When Al₃In₂As₄Sb (No. 44) is calculated with WC, the electron effective mass is 0.05 m0. We ran r2SCAN+rVV10 on FeC₄O₄ (No. 72) (remark: doubtful) and found that its electron effective mass is 6.84 m0. When pseudowollastonite-type SrSiO₃ is calculated with r2SCAN meta-GGA, the electron effective mass is 0.47 m0. When Al₂Mg₂Se₅ (No. 164) (under 3 GPa) is calculated with HSE06+D3, the electron effective mass is 0.37 m0.